Calculated properties

We ran GGA-PBEsol on NaIn2I3 (Immm, #71) and found that its transverse wave speed cT in a polycrystalline solid is 1.167 km s⁻¹ and its Debye temperature (elastic) is 116.7 K. We ran GGA-PBEsol on K2HSBr (P21/m, #11) and found that its transverse wave speed cT in a polycrystalline solid is 1.654 km s⁻¹ and its Debye temperature (elastic) is 182.6 K. We ran PET-MAD-S 1.6+D3(BJ) (machine-learned potential) on Cu4ZnCdSi2S4Se4 (P1, #1) and found that its transverse wave speed cT in a polycrystalline solid is 2.381 km s⁻¹ and its Debye temperature (elastic) is 294.5 K. We ran PET-OMAD-S (machine-learned potential) on Cs2KRbTe4Se2 (Cm, #8) (remark: doubtful: it relaxed to a cell whose proportions differ from the given one's by over 8%) and found that its transverse wave speed cT in a polycrystalline solid is 1.219 km s⁻¹ and its Debye temperature (elastic) is 120.4 K. We ran GGA-PBEsol on CaMg2S3 (Immm, #71) and found that its transverse wave speed cT in a polycrystalline solid is 4.151 km s⁻¹ and its Debye temperature (elastic) is 512.1 K. We ran MACE-MPA-0 (machine-learned potential) on NbV5Fe2 (I4/mmm) and found that its transverse wave speed cT in a polycrystalline solid is 3.100 km s⁻¹ and its Debye temperature (elastic) is 436.4 K. When AgPt3Cu2Al10 (Amm2, #38) is calculated with EAM (force field), the transverse wave speed cT in a polycrystalline solid is 2.495 km s⁻¹ and the Debye temperature (elastic) is 335.7 K. When Cd6Se4TeS (C222, #21) is calculated with r²SCAN, the transverse wave speed cT in a polycrystalline solid is 1.676 km s⁻¹ and the Debye temperature (elastic) is 182.4 K. When BaSr3Pt4In8 (Cm, #8) is calculated with SevenNet-l3i5 (machine-learned potential), the transverse wave speed cT in a polycrystalline solid is 1.252 km s⁻¹ and the Debye temperature (elastic) is 142.1 K. We ran r²SCAN on Co4W2Si3Ge (Amm2, #38) and found that its transverse wave speed cT in a polycrystalline solid is 2.822 km s⁻¹ and its Debye temperature (elastic) is 407.6 K. When Zn4Al3InN4O4 (P1, #1) is calculated with MACE-MPA-0 (machine-learned potential), the transverse wave speed cT in a polycrystalline solid is 3.667 km s⁻¹ and the Debye temperature (elastic) is 532.2 K. We ran MACE-MPA-0 (machine-learned potential) on MgZnHg2SeTe3 (Pmm2, #25) and found that its transverse wave speed cT in a polycrystalline solid is 1.576 km s⁻¹ and its Debye temperature (elastic) is 164.1 K. When W5TaMo3 (Imm2, #44) is calculated with MACE-MPA-0 (machine-learned potential), the transverse wave speed cT in a polycrystalline solid is 2.928 km s⁻¹ and the Debye temperature (elastic) is 386.5 K. When Ti2OsRu3Si2 (Pn-3m, #224) is calculated with PET-OMAD-S (machine-learned potential), the transverse wave speed cT in a polycrystalline solid is 3.658 km s⁻¹ and the Debye temperature (elastic) is 513.4 K. When FeCo2Pt5Ni2 (P4/mmm) is calculated with r²SCAN, the transverse wave speed cT in a polycrystalline solid is 2.534 km s⁻¹ and the Debye temperature (elastic) is 355.4 K. We ran PET-OMAD-S (machine-learned potential) on Cu2HgSiTe2S2 (Fmm2, #42) and found that its transverse wave speed cT in a polycrystalline solid is 1.819 km s⁻¹ and its Debye temperature (elastic) is 214.2 K.